Relaxed structures from a DFT study of Sb on C's site at the intrinsic stacking fault on (111) in C (Fd-3m)

They can include metastable forms, forms that only their symmetry keeps from distorting, and reference structures, such as a clean host or a free molecule. Many lattices were held, and may come from another functional. Learned potentials proposed many of the starting structures, and made any amorphous part.

A periodic cell with the fault and a point defect at one site (263 C and 1 Sb atoms), relaxed in r2SCAN:
264
Lattice="7.5537 -4.3611 0 0 8.7223 0 0 0 22.6721" pbc="T T T"
C 3.778 -2.181 1.509
C 6.295 -2.181 1.51
C 0.001 0 1.509
C 2.519 0 1.509
C 5.037 0 1.509
C 1.26 2.18 1.509
C 3.778 2.18 1.51
C 6.296 2.181 1.509
C 0.001 4.361 1.509
C 2.519 4.361 1.509
C 5.037 4.361 1.509
C 1.26 6.541 1.51
C 5.036 -2.907 2.021
C 1.26 -0.727 2.021
C 3.777 -0.727 2.02
C 6.295 -0.727 2.021
C 0.001 1.454 2.021
C 2.519 1.454 2.021
C 5.037 1.454 2.021
C 1.26 3.634 2.02
C 3.778 3.634 2.021
C 6.296 3.634 2.021
C 0.001 5.814 2.021
C 2.519 5.814 2.021
C 5.036 -2.907 3.558
C 1.26 -0.728 3.559
C 3.777 -0.727 3.557
C 6.295 -0.726 3.558
C 0 1.454 3.559
C 2.52 1.454 3.559
C 5.038 1.454 3.558
C 1.26 3.634 3.557
C 3.779 3.635 3.558
C 6.296 3.635 3.557
C 0.001 5.814 3.558
C 2.519 5.814 3.558
C 6.295 -3.634 4.069
C 2.519 -1.455 4.069
C 5.034 -1.452 4.069
C 1.26 0.727 4.07
C 3.779 0.727 4.069
C 6.296 0.727 4.072
C 0 2.908 4.069
C 2.52 2.908 4.069
C 5.04 2.909 4.069
C 1.26 5.085 4.069
C 3.778 5.088 4.072
C 0.001 7.267 4.069
C 6.293 -3.633 5.606
C 5.033 -1.451 5.605
C 7.552 -1.452 5.606
C 1.26 0.727 5.608
C 3.781 0.728 5.605
C 6.296 0.727 5.612
C 2.522 2.909 5.605
C 5.041 2.91 5.605
C 1.26 5.083 5.605
C 3.778 5.088 5.612
C 0.001 7.265 5.605
C 2.519 7.265 5.605
C 3.777 -2.18 6.123
C 6.287 -2.175 6.111
C 2.523 -0.002 6.115
C 5.036 0.001 6.123
C 1.26 2.184 6.115
C 3.787 2.186 6.111
C 6.297 2.181 6.123
C 0.001 4.36 6.123
C 2.52 4.36 6.123
C 5.038 4.362 6.123
C 7.552 4.359 6.115
C 1.26 6.531 6.111
C 6.281 -2.172 7.641
C 2.526 -0.004 7.647
C 1.26 2.188 7.647
C 3.794 2.189 7.641
C 7.548 4.357 7.647
C 1.26 6.524 7.641
C 5.036 0.002 7.667
C 6.299 2.18 7.666
C 0 4.359 7.666
C 2.521 4.359 7.666
C 5.038 4.363 7.666
C 3.776 6.541 7.667
C 7.527 -2.891 8.131
C 2.548 1.47 8.131
C 1.26 7.962 8.131
C 5.033 -2.904 8.176
C 3.778 -0.727 8.181
C 6.291 -0.725 8.176
C 5.041 1.457 8.176
C 1.26 3.633 8.181
C 3.784 3.636 8.176
C 6.297 3.634 8.181
C 0.003 5.809 8.176
C 2.518 5.809 8.176
C 7.525 -2.89 9.644
C 2.549 1.47 9.644
C 1.26 7.961 9.644
C 5.031 -2.902 9.722
C 3.778 -0.727 9.733
C 6.288 -0.725 9.722
C 5.043 1.459 9.722
C 1.26 3.634 9.733
C 3.786 3.636 9.722
C 6.296 3.634 9.733
C 0.003 5.807 9.722
C 2.517 5.807 9.722
C 1.26 0.727 9.915
C 6.286 -3.627 10.241
C 7.544 -1.449 10.241
C 3.788 0.734 10.241
C 6.296 0.727 10.244
C 2.531 2.912 10.241
C 3.778 5.088 10.245
C 0.002 7.256 10.241
C 2.518 7.256 10.241
C 5.031 -1.451 10.25
C 5.043 2.911 10.25
C 1.26 5.081 10.25
C 5.02 -1.444 11.824
C 7.49 -1.395 11.835
Sb 1.26 0.726 11.812
C 6.296 0.726 11.819
C 3.862 0.753 11.835
C 7.536 2.821 11.835
C 5.054 2.917 11.824
C 2.584 2.966 11.835
C 1.26 5.068 11.824
C 3.778 5.088 11.82
C 6.213 5.114 11.835
C 2.538 7.183 11.835
C 6.259 -0.683 12.347
C 7.535 1.399 12.347
C 5.094 1.463 12.347
C 3.815 3.678 12.347
C 2.539 5.761 12.347
C 4.98 5.824 12.347
C 3.776 -0.726 12.359
C 1.26 3.632 12.359
C 6.298 3.635 12.359
C 7.271 -2.744 12.464
C 2.803 1.617 12.464
C 1.26 7.667 12.464
C 3.774 -0.725 13.928
C 6.283 -0.713 13.925
C 7.549 1.435 13.925
C 5.056 1.458 13.925
C 1.26 3.63 13.928
C 3.791 3.648 13.925
C 6.3 3.636 13.928
C 2.525 5.796 13.925
C 5.018 5.819 13.925
C 7.488 -2.87 13.969
C 2.585 1.492 13.969
C 1.26 7.919 13.969
C 5.031 -1.451 14.442
C 1.26 0.727 14.426
C 6.296 0.727 14.45
C 5.043 2.911 14.442
C 1.26 5.081 14.442
C 3.778 5.088 14.45
C 7.54 -1.435 14.465
C 3.802 0.73 14.465
C 2.534 2.926 14.465
C 7.545 2.885 14.465
C 6.272 5.091 14.465
C 2.528 7.246 14.465
C 5.035 -1.453 15.985
C 7.551 -1.444 15.993
C 1.26 0.727 15.973
C 3.788 0.725 15.993
C 6.296 0.727 15.989
C 2.523 2.917 15.993
C 5.038 2.908 15.985
C 7.548 2.899 15.993
C 1.26 5.086 15.985
C 3.778 5.088 15.989
C 6.285 5.086 15.993
C 2.526 7.26 15.993
C 3.781 -2.183 16.504
C 6.293 -2.179 16.5
C 2.522 -0.002 16.492
C 5.04 -0.002 16.504
C 1.26 2.184 16.492
C 3.781 2.182 16.5
C 6.293 2.178 16.504
C 0.001 4.364 16.504
C 2.519 4.364 16.504
C 5.033 4.359 16.504
C 7.552 4.359 16.492
C 1.26 6.538 16.5
C 3.78 -2.182 18.038
C 6.295 -2.18 18.037
C 0.001 0 18.032
C 2.519 0 18.032
C 5.038 -0.002 18.039
C 1.26 2.18 18.032
C 3.779 2.181 18.037
C 6.294 2.179 18.039
C 0.001 4.363 18.039
C 2.519 4.363 18.039
C 5.035 4.36 18.039
C 1.26 6.54 18.037
C 5.037 -2.908 18.55
C 1.26 -0.727 18.545
C 3.778 -0.727 18.547
C 6.296 -0.727 18.55
C 0.001 1.453 18.545
C 2.519 1.453 18.545
C 5.037 1.453 18.55
C 1.26 3.634 18.547
C 3.777 3.634 18.55
C 6.295 3.634 18.547
C 0.001 5.815 18.55
C 2.519 5.815 18.55
C 5.037 -2.908 20.086
C 1.26 -0.727 20.083
C 3.777 -0.727 20.085
C 6.296 -0.727 20.086
C 0.001 1.453 20.083
C 2.518 1.453 20.083
C 5.036 1.453 20.086
C 1.26 3.633 20.085
C 3.777 3.634 20.086
C 6.296 3.634 20.085
C 0.001 5.815 20.086
C 2.519 5.815 20.086
C 6.296 -3.634 20.596
C 2.518 -1.454 20.596
C 5.037 -1.454 20.596
C 1.26 0.726 20.595
C 3.777 0.727 20.596
C 6.296 0.727 20.597
C 0.001 2.907 20.596
C 2.519 2.907 20.596
C 5.037 2.907 20.596
C 1.26 5.087 20.596
C 3.778 5.088 20.597
C 0.001 7.269 20.596
C 6.296 -3.634 22.133
C 2.519 -1.454 22.133
C 5.037 -1.454 22.133
C 1.26 0.727 22.132
C 3.777 0.727 22.133
C 6.296 0.727 22.133
C 0.001 2.907 22.133
C 2.519 2.907 22.133
C 5.037 2.907 22.133
C 1.26 5.088 22.133
C 3.778 5.088 22.133
C 0.001 7.269 22.133
C 3.778 -2.181 22.644
C 6.296 -2.181 22.645
C 0.001 0 22.645
C 2.518 0 22.644
C 5.037 0 22.645
C 1.26 2.18 22.645
C 3.778 2.18 22.645
C 6.296 2.181 22.645
C 0.001 4.361 22.645
C 2.519 4.361 22.644
C 5.037 4.361 22.644
C 1.26 6.541 22.645

A periodic cell with the fault and a point defect at one site (263 C and 1 Sb atoms), relaxed in r2SCAN:
264
Lattice="7.5537 -4.3611 0 0 8.7223 0 0 0 22.6721" pbc="T T T"
C 3.777 -2.181 1.506
C 6.296 -2.181 1.507
C 0.001 0 1.506
C 2.518 0 1.506
C 5.037 0 1.506
C 1.26 2.18 1.506
C 3.777 2.18 1.507
C 6.296 2.181 1.506
C 0.001 4.361 1.506
C 2.519 4.361 1.506
C 5.037 4.361 1.506
C 1.26 6.542 1.507
C 5.036 -2.908 2.018
C 1.26 -0.726 2.019
C 3.777 -0.726 2.016
C 6.295 -0.727 2.018
C 0.001 1.453 2.019
C 2.518 1.453 2.019
C 5.037 1.454 2.018
C 1.26 3.633 2.017
C 3.778 3.634 2.018
C 6.296 3.635 2.017
C 0.001 5.815 2.018
C 2.519 5.815 2.018
C 5.035 -2.907 3.555
C 1.26 -0.727 3.557
C 3.776 -0.726 3.552
C 6.294 -0.726 3.555
C 0.001 1.454 3.557
C 2.519 1.453 3.557
C 5.038 1.454 3.555
C 1.26 3.632 3.552
C 3.779 3.635 3.555
C 6.297 3.635 3.552
C 0.001 5.813 3.555
C 2.519 5.814 3.555
C 6.295 -3.634 4.066
C 2.519 -1.454 4.066
C 5.032 -1.451 4.063
C 1.26 0.727 4.071
C 3.778 0.727 4.066
C 6.296 0.727 4.068
C 0.001 2.907 4.066
C 2.519 2.907 4.066
C 5.041 2.91 4.063
C 1.26 5.082 4.063
C 3.777 5.088 4.068
C 0.001 7.268 4.066
C 6.292 -3.632 5.603
C 7.551 -1.452 5.603
C 5.028 -1.449 5.596
C 1.259 0.727 5.612
C 3.78 0.729 5.603
C 6.295 0.727 5.607
C 2.522 2.909 5.603
C 5.045 2.912 5.595
C 1.259 5.078 5.595
C 3.777 5.088 5.606
C 0.001 7.265 5.603
C 2.518 7.265 5.603
C 6.278 -2.171 6.099
C 2.52 -0.001 6.12
C 5.034 0.003 6.117
C 7.553 -0.003 6.117
C 1.259 2.183 6.119
C 3.795 2.19 6.099
C 6.299 2.181 6.117
C 2.52 4.358 6.117
C 5.038 4.364 6.117
C 7.552 4.36 6.12
C 1.26 6.522 6.099
C 3.774 6.542 6.117
C 6.263 -2.162 7.619
C 3.81 2.199 7.619
C 1.26 6.504 7.619
C 2.53 -0.007 7.661
C 5.035 0.006 7.66
C 7.549 -0.004 7.66
C 1.26 2.194 7.661
C 6.302 2.178 7.66
C 2.524 4.357 7.66
C 5.037 4.368 7.66
C 7.542 4.354 7.661
C 3.771 6.539 7.66
C 7.496 -2.874 8.128
C 2.577 1.488 8.128
C 1.26 7.928 8.128
C 3.781 -0.729 8.178
C 6.282 -0.716 8.171
C 7.552 1.437 8.171
C 5.052 1.46 8.171
C 1.259 3.638 8.178
C 3.791 3.645 8.171
C 6.292 3.633 8.178
C 2.521 5.798 8.171
C 5.021 5.821 8.171
C 7.28 -2.749 9.621
C 2.792 1.612 9.621
C 1.259 7.68 9.621
C 3.778 -0.727 9.724
C 6.259 -0.686 9.73
C 7.537 1.402 9.73
C 5.089 1.465 9.73
C 1.259 3.635 9.724
C 6.294 3.634 9.724
C 3.814 3.675 9.73
C 2.535 5.763 9.73
C 4.983 5.826 9.73
C 7.492 -1.395 10.241
C 6.295 0.727 10.25
C 3.859 0.752 10.241
C 7.535 2.825 10.241
C 2.581 2.965 10.242
C 3.777 5.088 10.25
C 6.214 5.113 10.242
C 2.538 7.186 10.241
C 5.021 -1.445 10.254
Sb 1.259 0.727 10.263
C 5.052 2.916 10.253
C 1.259 5.07 10.254
C 6.286 -3.628 11.836
C 5.032 -1.451 11.827
C 7.544 -1.448 11.836
C 3.787 0.733 11.836
C 6.295 0.727 11.827
C 2.528 2.913 11.836
C 5.04 2.91 11.827
C 1.259 5.083 11.827
C 3.777 5.088 11.827
C 0.001 7.257 11.836
C 2.518 7.257 11.836
C 1.259 0.727 12.146
C 3.779 -0.728 12.35
C 6.294 3.634 12.35
C 5.03 -2.904 12.357
C 7.527 -2.891 12.435
C 6.289 -0.723 12.357
C 2.546 1.47 12.435
C 5.043 1.457 12.357
C 1.26 3.636 12.35
C 3.783 3.638 12.357
C 0 5.808 12.357
C 2.519 5.808 12.357
C 1.259 7.964 12.435
C 5.031 -2.905 13.924
C 3.775 -0.725 13.924
C 6.29 -0.723 13.924
C 5.042 1.456 13.925
C 1.259 3.631 13.924
C 3.782 3.638 13.925
C 6.298 3.636 13.924
C 0 5.809 13.925
C 2.519 5.809 13.925
C 7.528 -2.892 13.974
C 2.545 1.469 13.974
C 1.259 7.965 13.974
C 5.033 -1.452 14.441
C 6.295 0.727 14.442
C 5.04 2.909 14.441
C 1.259 5.084 14.441
C 3.777 5.088 14.442
C 7.548 -1.445 14.458
C 1.26 0.727 14.475
C 3.788 0.728 14.458
C 2.524 2.916 14.458
C 7.55 2.898 14.458
C 6.285 5.089 14.458
C 2.523 7.259 14.458
C 5.036 -1.453 15.982
C 7.553 -1.447 15.99
C 1.259 0.727 15.997
C 3.784 0.725 15.99
C 6.295 0.727 15.983
C 2.52 2.914 15.99
C 5.037 2.908 15.982
C 7.549 2.903 15.99
C 1.26 5.087 15.982
C 3.778 5.088 15.983
C 6.289 5.086 15.99
C 2.523 7.264 15.99
C 3.78 -2.182 16.499
C 6.293 -2.179 16.497
C 2.522 -0.002 16.501
C 5.039 -0.001 16.499
C 1.26 2.184 16.501
C 3.779 2.182 16.497
C 6.293 2.179 16.499
C 0 4.364 16.499
C 2.519 4.364 16.499
C 5.034 4.36 16.499
C 7.551 4.359 16.501
C 1.259 6.54 16.497
C 3.779 -2.181 18.035
C 6.295 -2.18 18.034
C 2.52 -0.001 18.036
C 5.038 -0.001 18.035
C 1.26 2.182 18.036
C 3.778 2.181 18.034
C 6.294 2.18 18.035
C 0.001 4.363 18.035
C 2.519 4.363 18.035
C 5.035 4.36 18.035
C 1.259 6.541 18.034
C -0.001 8.721 18.036
C 5.036 -2.908 18.547
C 1.26 -0.727 18.546
C 3.779 -0.728 18.547
C 6.296 -0.727 18.547
C 0 1.454 18.546
C 2.519 1.454 18.546
C 5.037 1.453 18.547
C 1.26 3.636 18.547
C 3.777 3.635 18.547
C 6.294 3.634 18.547
C 0 5.815 18.547
C 2.519 5.815 18.547
C 5.037 -2.908 20.083
C 1.26 -0.727 20.083
C 3.778 -0.727 20.083
C 6.296 -0.727 20.083
C 0.001 1.454 20.082
C 2.519 1.454 20.083
C 5.037 1.453 20.083
C 1.26 3.635 20.083
C 3.778 3.634 20.083
C 6.295 3.634 20.083
C 0.001 5.815 20.083
C 2.519 5.815 20.083
C 6.296 -3.634 20.594
C 2.519 -1.454 20.594
C 5.037 -1.454 20.595
C 1.26 0.727 20.593
C 3.778 0.727 20.594
C 6.296 0.727 20.594
C 0.001 2.907 20.594
C 2.519 2.908 20.594
C 5.036 2.907 20.595
C 1.26 5.088 20.595
C 3.778 5.088 20.594
C 0.001 7.268 20.594
C 6.296 -3.634 22.131
C 2.519 -1.454 22.131
C 5.037 -1.454 22.131
C 1.26 0.727 22.13
C 3.777 0.727 22.131
C 6.296 0.727 22.13
C 0.001 2.907 22.131
C 2.519 2.907 22.131
C 5.036 2.907 22.131
C 1.26 5.088 22.131
C 3.778 5.088 22.13
C 0.001 7.269 22.131
C 3.778 -2.181 22.642
C 6.296 -2.181 22.643
C 0.001 0 22.642
C 2.518 0 22.642
C 5.037 0 22.642
C 1.26 2.18 22.642
C 3.777 2.18 22.643
C 6.296 2.18 22.642
C 0.001 4.361 22.642
C 2.519 4.361 22.642
C 5.037 4.361 22.642
C 1.26 6.542 22.642

A periodic cell with the fault and a point defect at one site (263 C and 1 Sb atoms), relaxed in r2SCAN:
264
Lattice="7.5537 -4.3611 0 0 8.7223 0 0 0 22.6721" pbc="T T T"
C 6.294 -2.18 1.501
C 0.001 0 1.5
C 2.518 0 1.502
C 5.035 0 1.5
C 1.259 2.181 1.502
C 3.777 2.181 1.502
C 6.296 2.181 1.501
C -0.001 4.362 1.501
C 2.518 4.361 1.5
C 5.037 4.362 1.501
C 1.259 6.541 1.501
C 3.777 6.541 1.501
C 5.036 -2.907 2.014
C 7.553 -2.907 2.012
C 3.777 -0.728 2.012
C 6.292 -0.725 2.012
C 2.518 1.454 2.014
C 5.037 1.454 2.012
C 1.258 3.635 2.012
C 3.778 3.635 2.012
C 6.297 3.636 2.012
C 0 5.815 2.014
C 2.518 5.812 2.012
C 1.259 7.994 2.012
C 7.551 -2.906 3.549
C 3.778 -0.73 3.549
C 6.291 -0.725 3.547
C 5.039 1.455 3.548
C 1.257 3.636 3.549
C 3.779 3.636 3.549
C 6.299 3.636 3.547
C 2.518 5.81 3.547
C 1.259 7.992 3.549
C 5.036 -2.908 3.553
C 2.518 1.454 3.551
C 0 5.815 3.553
C 6.295 -3.634 4.065
C 5.035 -1.454 4.065
C 7.545 -1.449 4.054
C 1.256 0.725 4.058
C 3.781 0.725 4.058
C 6.295 0.728 4.065
C 2.518 2.912 4.058
C 5.045 2.912 4.054
C 1.259 5.087 4.065
C 3.778 5.088 4.065
C 0.001 7.268 4.065
C 2.518 7.258 4.054
C 6.294 -3.633 5.608
C 5.035 -1.456 5.608
C 7.54 -1.446 5.584
C 1.251 0.722 5.591
C 3.785 0.722 5.591
C 6.296 0.728 5.608
C 2.518 2.917 5.591
C 5.05 2.915 5.584
C 1.258 5.088 5.608
C 3.779 5.088 5.608
C 0.001 7.267 5.608
C 2.518 7.252 5.583
C 6.293 -2.18 6.119
C 2.518 -0.034 6.075
C 5.04 -0.003 6.12
C 7.552 0.001 6.119
C 1.23 2.197 6.075
C 3.806 2.197 6.075
C 6.297 2.181 6.119
C 2.518 4.365 6.12
C 5.038 4.362 6.119
C 7.55 4.358 6.12
C 1.259 6.539 6.119
C 3.778 6.539 6.119
C 2.518 -0.032 7.59
C 1.232 2.196 7.59
C 3.805 2.196 7.59
C 3.779 -2.182 7.668
C 6.293 -2.182 7.668
C 5.045 -0.006 7.668
C 6.297 2.179 7.668
C 0.001 4.363 7.668
C 2.518 4.371 7.668
C 5.036 4.363 7.668
C 7.545 4.355 7.668
C 1.257 6.54 7.668
C 2.518 1.453 7.856
C 5.036 -2.908 8.185
C 7.543 -2.918 8.181
C 3.791 -0.731 8.181
C 6.305 -0.733 8.191
C 5.047 1.443 8.181
C 1.263 3.648 8.181
C 3.774 3.648 8.181
C 6.285 3.628 8.191
C 0 5.814 8.185
C 2.518 5.826 8.191
C 1.245 7.991 8.181
C 5.036 -2.908 9.738
C 6.311 -0.736 9.742
Sb 2.518 1.453 9.745
C 6.279 3.625 9.742
C 0 5.815 9.738
C 2.518 5.833 9.742
C 7.472 -2.93 9.755
C 3.838 -0.787 9.756
C 5.119 1.431 9.756
C 1.237 3.716 9.755
C 3.8 3.716 9.755
C 1.199 7.935 9.755
C 2.518 -1.454 10.276
C 5.071 -1.498 10.261
C 6.35 0.719 10.261
C 0.001 2.907 10.276
C 5.036 2.907 10.276
C 7.52 2.863 10.261
C 1.239 5.139 10.261
C 3.798 5.139 10.261
C 6.24 5.08 10.261
C 0.975 0.563 10.384
C 4.061 0.563 10.384
C 2.519 3.235 10.384
C 2.518 -1.45 11.845
C 5.049 -1.468 11.84
C 6.314 0.723 11.84
C 0.004 2.905 11.845
C 5.033 2.905 11.845
C 7.542 2.893 11.84
C 1.254 5.106 11.84
C 3.783 5.106 11.84
C 6.277 5.084 11.84
C 1.192 0.688 11.887
C 3.845 0.688 11.887
C 2.519 2.985 11.887
C 5.036 -2.908 12.369
C 7.53 -2.91 12.386
C 3.792 -0.747 12.386
C 6.301 -0.73 12.361
C 2.518 1.453 12.352
C 5.061 1.451 12.386
C 6.29 3.631 12.361
C 1.25 3.657 12.386
C 3.787 3.657 12.386
C 0.001 5.815 12.368
C 2.519 5.821 12.361
C 1.245 7.975 12.386
C 5.036 -2.907 13.931
C 7.545 -2.905 13.936
C 3.78 -0.736 13.936
C 6.295 -0.726 13.927
C 2.518 1.454 13.92
C 5.046 1.456 13.936
C 1.253 3.642 13.936
C 3.784 3.641 13.936
C 6.296 3.635 13.927
C 0.001 5.815 13.931
C 2.518 5.814 13.927
C 1.257 7.986 13.936
C 5.038 -1.456 14.449
C 7.551 -1.452 14.449
C 1.257 0.725 14.442
C 3.78 0.725 14.442
C 6.298 0.726 14.449
C 2.518 2.91 14.442
C 5.04 2.909 14.449
C 7.552 2.905 14.449
C 1.259 5.091 14.449
C 3.778 5.091 14.449
C 6.292 5.087 14.449
C 2.518 7.264 14.449
C 5.038 -1.454 15.983
C 1.26 0.727 15.979
C 3.777 0.727 15.979
C 6.297 0.726 15.983
C -0.001 2.908 15.983
C 2.518 2.907 15.979
C 5.037 2.908 15.983
C 7.553 2.907 15.983
C 1.26 5.09 15.983
C 3.777 5.09 15.983
C 6.294 5.087 15.983
C 2.518 7.267 15.983
C 3.778 -2.18 16.495
C 6.295 -2.181 16.495
C 0 0 16.493
C 2.518 0 16.492
C 5.037 0 16.493
C 1.259 2.181 16.492
C 3.777 2.181 16.492
C 6.295 2.18 16.495
C 0.001 4.362 16.495
C 2.518 4.362 16.493
C 5.036 4.362 16.495
C 1.259 6.542 16.495
C 3.777 -2.18 18.03
C 6.295 -2.181 18.03
C 0.001 0 18.029
C 2.518 0 18.029
C 5.036 0 18.029
C 1.26 2.181 18.029
C 3.777 2.181 18.029
C 6.295 2.181 18.03
C 0.001 4.361 18.03
C 2.518 4.361 18.029
C 5.036 4.361 18.03
C 1.259 6.542 18.03
C 5.036 -2.907 18.542
C 1.259 -0.726 18.541
C 3.777 -0.726 18.541
C 6.295 -0.727 18.541
C 0.001 1.454 18.541
C 2.518 1.454 18.541
C 5.036 1.454 18.541
C 1.259 3.634 18.541
C 3.777 3.634 18.541
C 6.295 3.635 18.541
C 0 5.815 18.542
C 2.518 5.815 18.541
C 5.036 -2.907 20.078
C 1.259 -0.726 20.078
C 3.777 -0.726 20.077
C 6.295 -0.727 20.078
C 0 1.454 20.078
C 2.518 1.454 20.077
C 5.036 1.454 20.077
C 1.259 3.634 20.078
C 3.777 3.634 20.078
C 6.295 3.635 20.078
C 0 5.815 20.078
C 2.518 5.815 20.078
C 6.295 -3.634 20.589
C 2.518 -1.453 20.589
C 5.036 -1.453 20.589
C 1.259 0.727 20.589
C 3.777 0.727 20.589
C 6.295 0.727 20.589
C 0 2.908 20.589
C 2.518 2.907 20.589
C 5.036 2.908 20.589
C 1.259 5.088 20.589
C 3.777 5.088 20.589
C 0 7.269 20.589
C 6.295 -3.634 22.125
C 2.518 -1.454 22.125
C 5.036 -1.454 22.125
C 1.259 0.727 22.125
C 3.777 0.727 22.125
C 6.295 0.727 22.125
C 0 2.908 22.125
C 2.518 2.907 22.125
C 5.036 2.908 22.125
C 1.259 5.088 22.125
C 3.777 5.088 22.125
C 0 7.269 22.125
C 3.777 -2.181 22.637
C 6.294 -2.18 22.637
C 0.001 0 22.636
C 2.518 0 22.637
C 5.035 0 22.636
C 1.259 2.181 22.637
C 3.777 2.181 22.637
C 6.295 2.181 22.637
C 0 4.362 22.637
C 2.518 4.361 22.636
C 5.036 4.362 22.637
C 1.259 6.541 22.637
